DFT results

BaPd6Si4 (space group P-6m2) | r²SCAN | occupation n_5p per Ba atom 5.9 | occupied Ba 5p band center relative to the Fermi level -13.15 eV | occupation n_4d per Pd atom 9.3 | occupied Pd 4d band center relative to the Fermi level -3.84 eV | occupation n_3p per Si atom 2.9 | occupied Si 3p band center relative to the Fermi level -4.15 eV
CePt2Si2 (space group P4/nmm) | r²SCAN | occupation n_5d per Ce atom 2.4 | occupied Ce 5d band center relative to the Fermi level -2.96 eV | occupation n_4f per Ce atom 1.1 | occupied Ce 4f band center relative to the Fermi level -0.49 eV | occupation n_5d per Pt atom 8.9 | occupied Pt 5d band center relative to the Fermi level -4.37 eV
Ca4SbTe2I (space group I4/mmm) | r2SCAN+rVV10 | occupation n_5p per Te atom 5.4 | normalized first moment of the occupied Te 5p projected density of states about the VBM -2.14 eV | occupation n_5p per I atom 5.7 | normalized first moment of the occupied I 5p projected density of states about the VBM -4.36 eV
MnAu<sub>14</sub>Sb (space group Amm2) | r²SCAN | occupation n_5p per Sb atom 3.6 | occupied Sb 5p band center relative to the Fermi level -4.55 eV
Sr<sub>2</sub>Zn<sub>3</sub>AlSn<sub>4</sub> (space group P-4m2) | r²SCAN | occupation n_5p per Sn atom 3.6 | occupied Sn 5p band center relative to the Fermi level -3.06 eV
RbAc(SeO3)2 (space group Cc) | r²SCAN | occupation n_4p per Se atom 2.1 | normalized first moment of the occupied Se 4p projected density of states about the VBM -4.47 eV | occupation n_2p per O atom 4.8 | normalized first moment of the occupied O 2p projected density of states about the VBM -2.16 eV
Mo2TeSe2S (space group P3m1) | r2SCAN+rVV10 | occupation n_4d per Mo atom 5.3 | occupied Mo 4d band center relative to the Fermi level -3.26 eV | occupation n_5s per Te atom 1.8 | occupied Te 5s band center relative to the Fermi level -11.49 eV | occupation n_5p per Te atom 4.0 | occupied Te 5p band center relative to the Fermi level -3.42 eV
C<sub>16</sub>H<sub>12</sub>F<sub>16</sub>I<sub>2</sub>N<sub>2</sub> (space group P-1) | r2SCAN+rVV10 | occupation n_2p per C atom 2.3 | normalized first moment of the occupied C 2p projected density of states about the VBM -5.07 eV | occupation n_1s per H atom 0.7 | normalized first moment of the occupied H 1s projected density of states about the VBM -3.98 eV | occupation n_2p per N atom 3.6 | normalized first moment of the occupied N 2p projected density of states about the VBM -2.29 eV
K<sub>2</sub>TlMoF<sub>6</sub> (space group P2<sub>1</sub>/c) | r2SCAN+U | occupation n_4d per Mo atom 3.9 | normalized first moment of the occupied Mo 4d projected density of states about the VBM -2.44 eV | occupation n_2p per F atom 5.7 | normalized first moment of the occupied F 2p projected density of states about the VBM -4.18 eV
C7H13EuN2O12 (space group P-1, No. 2) | r2SCAN+rVV10 | occupation n_2p per N atom 3.3 | normalized first moment of the occupied N 2p projected density of states about the VBM -3.94 eV | occupation n_1s per H atom 0.4 | normalized first moment of the occupied H 1s projected density of states about the VBM -6.75 eV | occupation n_5d per Eu atom 1.2 | normalized first moment of the occupied Eu 5d projected density of states about the VBM -3.90 eV
Dion–Jacobson layered perovskite CsBa<sub>2</sub>Nb<sub>3</sub>O<sub>10</sub> | r²SCAN | occupation n_5p per Cs atom 6.0 | normalized first moment of the occupied Cs 5p projected density of states about the VBM -6.48 eV | occupation n_5p per Ba atom 5.9 | normalized first moment of the occupied Ba 5p projected density of states about the VBM -10.16 eV | occupation n_4d per Nb atom 2.6 | normalized first moment of the occupied Nb 4d projected density of states about the VBM -3.41 eV
La<sub>4</sub>Au<sub>2</sub>N (space group Cmce) | r²SCAN | occupation n_5d per La atom 2.0 | occupied La 5d band center relative to the Fermi level -1.88 eV | occupation n_4f per La atom 0.2 | occupied La 4f band center relative to the Fermi level -2.19 eV | occupation n_5d per Au atom 9.5 | occupied Au 5d band center relative to the Fermi level -4.93 eV
Ta<sub>4</sub>NiGe (space group P4/mcc) | r²SCAN | occupation n_4p per Ge atom 3.0 | occupied Ge 4p band center relative to the Fermi level -4.41 eV
Sc<sub>4</sub>VRu<sub>5</sub> (space group P4/mmm) | r²SCAN | occupation n_3d per Sc atom 1.8 | occupied Sc 3d band center relative to the Fermi level -1.90 eV | occupation n_3d per V atom 3.7 | occupied V 3d band center relative to the Fermi level -2.48 eV | occupation n_4d per Ru atom 7.5 | occupied Ru 4d band center relative to the Fermi level -2.01 eV
Ag2Ga4Al3 (space group P-1) | r²SCAN | occupation n_4d per Ag atom 9.7 | occupied Ag 4d band center relative to the Fermi level -5.72 eV | occupation n_4s per Ga atom 1.2 | occupied Ga 4s band center relative to the Fermi level -6.08 eV | occupation n_4p per Ga atom 2.1 | occupied Ga 4p band center relative to the Fermi level -4.12 eV
Sc<sub>2</sub>RhPt (space group Fm-3m) | r²SCAN | occupation n_3d per Sc atom 1.8 | occupied Sc 3d band center relative to the Fermi level -2.96 eV | occupation n_4d per Rh atom 8.5 | occupied Rh 4d band center relative to the Fermi level -2.73 eV | occupation n_5d per Pt atom 9.0 | occupied Pt 5d band center relative to the Fermi level -4.13 eV
Rb3Pu2HfTe6 (space group C2/m) | r2SCAN+rVV10 | occupation n_5s per Te atom 1.7 | occupied Te 5s band center relative to the Fermi level -11.48 eV | occupation n_5p per Te atom 4.7 | occupied Te 5p band center relative to the Fermi level -3.11 eV
NaBa3PdO6 (space group R-3c) | r²SCAN | occupation n_5p per Ba atom 5.8 | occupied Ba 5p band center relative to the Fermi level -10.72 eV | occupation n_4d per Pd atom 7.8 | occupied Pd 4d band center relative to the Fermi level -4.03 eV | occupation n_2p per O atom 5.2 | occupied O 2p band center relative to the Fermi level -1.63 eV
C<sub>2</sub>H<sub>6</sub>K<sub>3</sub>O<sub>8</sub>P (space group P-1) | r2SCAN+rVV10 | occupation n_3p per P atom 1.1 | normalized first moment of the occupied P 3p projected density of states about the VBM -4.35 eV | occupation n_2p per O atom 5.0 | normalized first moment of the occupied O 2p projected density of states about the VBM -2.53 eV
Sr2TiSnO6 (space group C2/m) | r²SCAN | occupation n_2p per O atom 5.1 | normalized first moment of the occupied O 2p projected density of states about the VBM -1.93 eV
Ag<sub>2</sub>Au<sub>3</sub>Sn<sub>2</sub> (space group P-1) | r²SCAN | occupation n_4d per Ag atom 9.8 | occupied Ag 4d band center relative to the Fermi level -4.88 eV | occupation n_5d per Au atom 9.7 | occupied Au 5d band center relative to the Fermi level -4.69 eV | occupation n_5s per Sn atom 1.7 | occupied Sn 5s band center relative to the Fermi level -7.36 eV
scandium dihydrogen phosphate (Sc(H<sub>2</sub>PO<sub>4</sub>)<sub>3</sub>) (space group R3c) | r²SCAN | occupation n_2p per O atom 5.0 | normalized first moment of the occupied O 2p projected density of states about the VBM -2.88 eV
MnFeGe (space group Pnma) | r²SCAN | occupation n_4p per Ge atom 3.2 | occupied Ge 4p band center relative to the Fermi level -4.35 eV
ThNi2Al3 (space group P6/mmm) | r²SCAN | occupation n_3p per Al atom 2.3 | occupied Al 3p band center relative to the Fermi level -3.29 eV